First-principles data

r2SCAN + T-matrix and Boltzmann transport gives As on O's site in α-Al2O3 (R-3c) (charge -1, no free-carrier scattering, 1e20 defects/cm³, averaged over directions) (remark: this method missed its lab check on dopants that give free carriers) a phonon thermal conductivity at 300 K with the defect's mass mismatch but unchanged force constants of 32.9 W/(m·K). harmonic transition-state theory on RPBE//rev-vdW-DF2 predicts that the reaction Mo((CH3)3CN)2(C2H4)Cl* → Mo((CH3)3CN)2Cl* + C2H4* on Mo(110) has a log10 of the rate constant of the forward reaction in s⁻¹ at 200 °C of 12.3, a log10 of the rate constant of the forward reaction in s⁻¹ at 300 °C of 12.5, a log10 of the rate constant of the forward reaction in s⁻¹ at 400 °C of 12.7 and a log10(k$_{rev}$/s⁻¹) at 300 °C, per site at unit coverages of 8.4. r²SCAN predicts that an O atom (bonded to 2 In and 2 Zn; 3.22 Å from the defect) at an O vacancy holding one H (charge +1; as H on metal; the missing O was bonded to 2 In and 1 Zn; nearest metals In at 1.7 Å, In at 2.4 Å, Ga at 3.1 Å, Zn at 3.3 Å and In at 3.6 Å) in amorphous InGaZnO4 of low density (4.75 g/cm³) (remark: such values missed their lab check; a learned potential made the glass) has an electric quadrupole coupling constant C_Q of the O-17 nucleus of 2.83 MHz and an electric field gradient asymmetry parameter of 0.17. PW6B95-D3(BJ)//ωB97X-D3(BJ) predicts that the reactant complex of the gas-phase reaction Hf(CH3O)3Cp + Si(O)(OSiH3)2 → Hf(OSi(OSiH3)2(cyclo[CHCHCHCHCH]))(CH3O)3 (singlet; second reactant: a molecular model of a silanone, which is an Si=O; surface modeled: silica) (remark: not checked against measurements) has a relative enthalpy at 298 K (vs. separated reactants) of -50.1 kJ/mol. transition-state theory on r2SCAN+rVV10 gives the reaction Hf(OtBu)4 → Hf(OtBu)3* + OtBu* (Hf(OtBu)4 = tetrakis(tert-butoxo)hafnium) at a full inhibitor layer of butanal (bound by butanal → C4H7O* + ½ H2; 3.8 per nm²) on bare Ru(0001) (1.57 nm² cell, gas at 10 Pa) (remark: not checked against measurements; the inhibitors move aside, over an unknown barrier; with estimated vibrations) a log10(A / s⁻¹) for the reaction from the adsorbed state at 250 °C of 11.8 and a common logarithm of the forward reaction rate coefficient (per second, from the adsorbed state) at 250 °C of -16.9. RPBE-D3//r2SCAN+rVV10 predicts that tBuNH2 adsorbed on α-quartz SiO2(0001) with 9.7 geminal silanols per nm² (adsorbed without dissociation, 0.70/nm²) (remark: the same calculation in r2SCAN+rVV10 missed its lab check) has a binding energy to the surface (negative if bound) of -0.74 eV. binary-encounter-Bethe (BEB) theory on Hartree-Fock orbitals with an ωB97M-V threshold predicts that gaseous ClO3F (name: fluorotrioxochlorine) (remark: not checked against measurements) has a 200 eV total electron ionisation (EI) cross-section of 5.88 Å², a 500 eV total electron ionisation (EI) cross-section of 3.87 Å² and a 1000 eV total electron ionisation (EI) cross-section of 2.46 Å². DFT-LDA predicts that wurtzite GaN with Zn on 8.33% of the cation sites and Nb on 4.17% of the cation sites (stress-free, one quasi-random Ga42Zn4Nb2N48 cell, lowest unconstrained path found for polarization reversal in 48 formula units) (remark: not checked against measurements) has an activation barrier for ferroelectric switching of 114.0 meV per formula unit. transition-state theory on r2SCAN+rVV10 predicts that the reaction SiCl3* + H* → SiCl2* + HCl(g) (elimination from an adsorbed fragment; the group's Cl leaves with the other site's H, and its Si atom bonds to that site) at the two atoms of one dimer (Si-SiCl3 and Si-H) on otherwise H-passivated Si(001)-2×1 surface (in-plane supercell area 2.36 nm²) (remark: not checked against measurements) has a lg(k/s⁻¹) at 400 °C of -7.7, a lg(k/s⁻¹) at 600 °C of -2.8, a lg(k/s⁻¹) at 800 °C of 0.2 and a lg(k/s⁻¹) at 1000 °C of 2.3. r2SCAN+rVV10 gives a free-standing (001) film of 4 cation layers cut from non-polar orthorhombic (Pbcn) HfO2 (indexed on a 4.9 × 5.7 × 5.2 Å cell, bare) (remark: not checked against measurements) a surface energy σ (mean of both faces) of 2.01 J/m², an energy with respect to the bulk monoclinic (P21/c) phase of 996.0 meV per cation, a parent bulk phase energy with the monoclinic (P21/c) bulk set to zero of 120.4 meV per cation and an absolute electrostatic potential energy difference between the vacuum regions on either side of the slab of 0.00 eV. harmonic transition-state theory on r2SCAN+rVV10//rev-vdW-DF2 predicts that the reaction Ta(N(CH3)2)3(NH2)* → Ta(HN(CH3)2)(N(CH3)2)2(NH)* on N-terminated ε-TaN(10-11) (remark: the same calculation in rev-vdW-DF2 missed its lab check on barriers) has a log10 of the rate constant of the forward reaction in s⁻¹ at 200 °C of -5.2, a log10 of the rate constant of the forward reaction in s⁻¹ at 300 °C of -1.8, a log10 of the rate constant of the forward reaction in s⁻¹ at 400 °C of 0.6 and a lg(k$_{rev}$/s⁻¹) at 300 °C of -4.5. HSE06 on r2SCAN+rVV10 geometries predicts that Pca2₁ Hf$_{0.5}$Zr$_{0.5}$O$_{2}$ with 3.12% C on the cation sites (zero external stress, one special quasi-random Zr$_{16}$Hf$_{15}$CO$_{64}$ cell, domain-wall-free switching with interchange of the spacer and polar layers) (remark: not checked against measurements) has an activation barrier for ferroelectric switching of 74.6 meV per formula unit. GGA-PBEsol predicts that Au migration by the vacancy mechanism in fluorite-type CoSi2 (Fm-3m) (path: the lowest for long-range travel, on Co's site, paired with a vacancy of Co) (remark: not checked against measurements) has a migration energy barrier of 2.38 eV, a migration volume (positive if pressure raises the barrier) of 4.3 Å3, a minimum ∂E$_{m}$/∂ε$_{biax}$ over orientations, (001) plane, tensile strain positive of -84 meV/%, a biaxial strain sensitivity of the activation energy for migration, (001) plane, tension positive, signed maximum over orientations of 33 meV/%, a minimum strain derivative of the migration barrier over orientations, uniaxial stress along [100] (tensile strain positive) of -59 meV/% and a max. dE_m/dε over orientations (uniaxial stress ∥ [100], tensile ε > 0) of 14 meV/%. r²SCAN gives a suspended (111)-oriented film, 0.66 nm in thickness, of Rh (Fm-3m) (conduction along [10-1] at 300 K, 3 atomic planes thick) (remark: not checked against measurements) a Sharvin conductance per unit width of 17.7 G₀/nm, an area-specific ballistic conductance G$_{bal}$/A of 2.08 ×10¹⁵ S/m², a specific ballistic conductance (G/A) divided by its bulk value of 0.899 and a σ/σ$_{bulk}$ (same constant τ) of 0.685. DD-RSH-CAM predicts that the $\mathrm{Be_{C}}$ defect in 4H-SiC (at the 2a Wyckoff position with 4 Si nearest neighbours, average distance 1.89 Å) has a zero-phonon line (ZPL) for hole capture at q = -1 of 1.81 eV, a relaxation energy for hole capture in charge state -1 of 0.39 eV, a ⟨ħω⟩ (h⁺ capture, initial q = -1) of 83 meV, a lower bound to the Huang-Rhys S factor for hole capture at a centre in charge state -1 of 4.7, a classical hole capture barrier (q = -1) of 1.28 eV and a vertical emission energy for radiative hole capture by the -1 state of 1.42 eV. LAK on r2SCAN geometries gives an In atom (bonded to 5 O; 3.53 Å from the defect) at an O vacancy holding one H (charge +1; as H on metal; the missing O was bonded to 1 In and 3 Zn; nearest metals Zn at 1.7 Å, In at 2.2 Å, Zn at 2.4 Å, Zn at 2.5 Å and In at 3.3 Å) in a-InZnO (In:Zn = 1:1) (remark: such values missed their lab check, which had only other elements; a learned potential made the glass) a nuclear quadrupole interaction constant C_Q(¹¹⁵In) of 292 MHz.